DFT results

HfO2 on Si(001), O atom (bonded to 1 Si at 1.63 Å and 1 Hf at 1.98 Å with an angle of 148°; 3.2 Å from the defect's centre; 0.9 Å into the amorphous HfO2 from the interface) at a Si dangling bond (backed by three Si) (charge -1; 0.3 Å into the Si from the interface) in a stack by HSE06 (remark: one small model of the interface) -> intrinsic-atomic-orbital (IAO) charge of O (ground state) -0.85 e
m-phase HfO<sub>2</sub>(001) on an amorphous SiO<sub>2</sub> layer, O atom (bonded to 4 Hf at 2.18 to 2.23 Å; 3.1 Å from the defect's centre; 2.6 Å into the monoclinic HfO2 from the interface) at an O vacancy (charge 0; 0.8 Å into the monoclinic HfO2 from the interface) in a stack by HSE06 (remark: one small model of the interface) -> intrinsic-atomic-orbital (IAO) charge of O (ground state) -0.81 e
non-crystalline Al<sub>2</sub>O<sub>3</sub> layer over a non-crystalline In<sub>3</sub>GaZn<sub>2</sub>O<sub>8</sub> underlayer, O atom (bonded to 3 Al at 1.75 to 1.86 Å; 2.6 Å from the defect's centre; 4.9 Å into the amorphous Al2O3 from the interface) at an O vacancy with added H (charge +3; 4.7 Å into the amorphous Al2O3 from the interface) in a stack by HSE06 (remark: one small model of the interface; includes a wider rearrangement of the stack; atoms move off their sites; the passivant doesn't stay bonded at the defect) -> intrinsic-atomic-orbital (IAO) charge of O (ground state) -0.90 e
SiO<sub>2</sub>/GaN stack with interfaces on the polar GaN faces, O atom (bonded to 1 Si at 1.65 Å and 2 Ga at 1.98 to 2.00 Å; 3.0 Å from the defect's centre; 0.6 Å into the amorphous SiO2 from the interface at the Ga face (0001) of GaN) at an N vacancy with added O (charge +1; 1.3 Å into the GaN from the interface at the Ga face (0001) of GaN) in a stack by HSE06 (remark: one small model of the interface) -> intrinsic-atomic-orbital (IAO) charge of O (ground state) -0.80 e
amorphous HfO2 on monolayer WS2, O atom (bonded to 3 Hf at 2.00 to 2.18 Å; 2.4 Å from the defect's centre; 4.1 Å into the amorphous HfO2 from the interface) at an O vacancy (charge +1; spin moment 1 μB; 3.2 Å into the amorphous HfO2 from the interface) in a stack by HSE06 on HSE06+D3(BJ) geometries (remark: one small model of the interface) -> intrinsic-atomic-orbital (IAO) charge of O (ground state) -0.77 e
SiO<sub>2</sub> on (110) silicon, O atom (bonded to 2 Si at 1.64 to 1.67 Å with an angle of 141°; 2.6 Å from the defect's centre; 0.4 Å into the Si from the interface) at a Si vacancy (charge 0; 2.9 Å into the Si from the interface) in a stack by HSE06 (remark: one small model of the interface) -> intrinsic-atomic-orbital (IAO) charge of O (ground state) -0.90 e
non-crystalline HfO<sub>2</sub> layer over a non-crystalline In<sub>2</sub>O<sub>3</sub> underlayer, O atom (bonded to 1 S at 1.51 Å and 2 Hf at 2.27 to 2.35 Å; bonded to the added S; 1.5 Å into the amorphous HfO2 from the interface) at an O vacancy with added S (charge +6; 2.2 Å into the amorphous HfO2 from the interface) in a stack by HSE06 (remark: one small model of the interface; includes a wider rearrangement of the stack) -> intrinsic-atomic-orbital (IAO) charge of O (ground state) -0.79 e
nitrided SiO<sub>2</sub> on the 4H-SiC{0001} faces, O atom (bonded to 2 Si at 1.59 to 1.61 Å with an angle of 138°; 4.2 Å from the defect's centre; 3.0 Å into the amorphous SiO2 from the interface at the Si face (0001) of 4H-SiC) at interstitial H (charge +1; 1.4 Å into the amorphous SiO2 from the interface at the Si face (0001) of 4H-SiC) in a stack by HSE06 (remark: one small model of the interface) -> intrinsic-atomic-orbital (IAO) charge of O (ground state) -0.92 e